Task: estimate the a mean-field microkinetic model on rev-vdW-DF2 (worse than guessing on published processes) result for thermal atomic layer deposition of Mo on Mo(321) from MoOCl$_4$ and CH$_3$OH, with MoOCl$_4$ dosed first (doses: 10 Pa for 2 s then 100 Pa for 10 s, with 5 s purges) (remark: this model missed its lab check; every site acts as a step edge in the model; saturation is unsure, as dense layers rebuild the surface; no growth of Mo, with solid MoO2 favoured; that may be false, as this functional puts deposition too far uphill).
Answer: net Mo growth per cycle (200 °C) 0.00 atoms/nm², net Mo growth per cycle (300 °C) 0.00 atoms/nm² and net Mo growth per cycle (400 °C) 0.00 atoms/nm²

Task: estimate the a mean-field microkinetic model on rev-vdW-DF2 (worse than guessing on published processes) result for thermal ALD of Mo3Si on Si-terminated Mo3Si(110) from MoCl5, then SiH3N(CH3)2 (doses: 10 Pa for 2 s then 100 Pa for 10 s, with 5 s purges) (remark: this model missed its lab check; some by-products' volatility is assumed; saturation is unsure, as dense layers rebuild the surface; no growth of Mo3Si, with solid C favoured; that may be false, as this functional puts deposition too far uphill; the amount may depend on the film's assumed reach).
Answer: net Mo growth per cycle (100 °C) 0.00 atoms/nm², net Si growth per cycle (100 °C) 0.00 atoms/nm², net Mo growth per cycle (200 °C) 0.082 atoms/nm² and net Si growth per cycle (200 °C) 0.16 atoms/nm²

Task: estimate the a mean-field microkinetic model on RPBE//rev-vdW-DF2 (worse than guessing on published processes) result for an AB-type thermal ALD process (A = Mo((CH$_3$)$_3$CN)2(N(CH$_3$)$_2$)2, B = SiH$_2$I$_2$) for MoSi$_2$ on Si-terminated tetragonal MoSi$_2$(112) (doses: 10 Pa for 2 s then 100 Pa for 10 s, with 5 s purges) (remark: this model missed its lab check; growth from the precursor alone may be false; the model has no sink for the precursor's carbon, so any that stays limits growth; saturation is unsure, as dense layers rebuild the surface; no growth of MoSi2; that may be false, as this functional puts deposition too far uphill).
Answer: net Mo growth per cycle (100 °C) 0.00 atoms/nm², net Si growth per cycle (100 °C) 0.00 atoms/nm², net Mo growth per cycle (200 °C) 0.00 atoms/nm², net Si growth per cycle (200 °C) 0.00 atoms/nm², net Mo growth per cycle (300 °C) 0.00 atoms/nm² and net Si growth per cycle (300 °C) 0.00 atoms/nm²